DFT results

OFR2 gives a neutral copper vacancy (12-fold site) in Cu$_{2}$Si (space group P$\bar{6}$2m, no. 189) (27 atoms/cell) a DOS near E$_{F}$ (about ±0.4 eV) of 0.269 states/eV per atom.

DFT (LDA) predicts that La$_{2}$Ni$_{3}$AgSi$_{4}$ (space group P$\bar{4}$m2, no. 115) has a DOS near E$_{F}$ (about ±0.4 eV) of 0.541 states/eV per atom.